{"formula": "SrAuScSe3", "sg": "P21/m", "case": "electrons", "xc": "HSE06 with spin–orbit coupling", "thermoelectric power (TEP) at 900 K with doping of 1e+18 per cubic centimetre [μV/K]": -113, "thermoelectric power (TEP) at 900 K with doping of 1e+19 per cubic centimetre [μV/K]": -309, "thermoelectric power (TEP) at 900 K with doping of 1e+20 per cubic centimetre [μV/K]": -179}
{"formula": "tetragonal cadmium beryllium sulfide CdBeS2", "sg": "P-4m2", "case": "holes", "xc": "HSE06 with spin–orbit coupling", "thermoelectric power (TEP) at 900 K with doping of 1e+18 per cubic centimetre [μV/K]": 705, "thermoelectric power (TEP) at 900 K with doping of 1e+19 per cubic centimetre [μV/K]": 508, "thermoelectric power (TEP) at 900 K with doping of 1e+20 per cubic centimetre [μV/K]": 313, "thermoelectric power (TEP) at 900 K with doping of 1e+21 per cubic centimetre [μV/K]": 146}
{"formula": "rhombohedral Ba2LaO6Sb", "sg": "R-3", "case": "electrons", "xc": "HSE06 with spin–orbit coupling", "thermoelectric power (TEP) at 900 K with doping of 1e+18 per cubic centimetre [μV/K]": -666, "thermoelectric power (TEP) at 900 K with doping of 1e+19 per cubic centimetre [μV/K]": -469, "thermoelectric power (TEP) at 900 K with doping of 1e+20 per cubic centimetre [μV/K]": -278, "thermoelectric power (TEP) at 900 K with doping of 1e+21 per cubic centimetre [μV/K]": -117}
{"formula": "α-Ag3O4V", "case": "holes", "xc": "r²SCAN with spin–orbit coupling", "remark": "The undoped crystal's own electrons and holes change the coefficient by 10 μV/K or more up to 10¹⁸ per cm³ at 900 K, and the second set's often at heavier doping and lower temperature too. Those values hang on the gap, and on giving electrons and holes the same relaxation time. r2SCAN usually makes a gap too narrow. HSE06 gives these bands a gap of 2.03 eV", "thermoelectric power (TEP) at 900 K with doping of 1e+18 per cubic centimetre [μV/K]": 542, "thermoelectric power (TEP) at 900 K with doping of 1e+19 per cubic centimetre [μV/K]": 548, "thermoelectric power (TEP) at 900 K with doping of 1e+20 per cubic centimetre [μV/K]": 353, "thermoelectric power (TEP) at 900 K with doping of 1e+21 per cubic centimetre [μV/K]": 160}